Simulation summary

According to PBEsol, SrZnCdF₆ (strontium zinc cadmium fluoride) (No. 149) (+2% equibiaxial strain in (0001)) has a lowest q = 0 optical phonon frequency ν_opt (minus sign if imaginary) of 62.77 cm^-1, a mean electronic dielectric constant ε∞ of 2.356, a direction-averaged n(0) of 1.535 and a birefringence Δn (ne − no) of -0.057. According to HSE06, Ba3In2As3P (C2) (at 4 GPa) has a longest In–neighbour distance in the first coordination sphere of 2.692 Å and a relative volume change of -8.090 %. At the PBEsol level, CaLa₂SnO₆ (calcium lanthanum tin oxide) (No. 146) shows a calculated band gap of 3.78 eV. According to r2SCAN, GaAl₂P₂As (No. 156) has a lowest q = 0 optical phonon frequency ν_opt (minus sign if imaginary) of 72.09 cm^-1, a direction-averaged lattice contribution to the thermal conductivity at 300 K of 46.28 W m⁻¹ K⁻¹, a basal-plane (⊥ c) lattice thermal conductivity at T = 300 K of 51.78 W m⁻¹ K⁻¹, a lattice contribution to the c-axis thermal conductivity at 300 K of 35.29 W m⁻¹ K⁻¹ and an orientation-averaged phonon thermal conductivity at 300 K for isotopically pure material of 47.05 W m⁻¹ K⁻¹.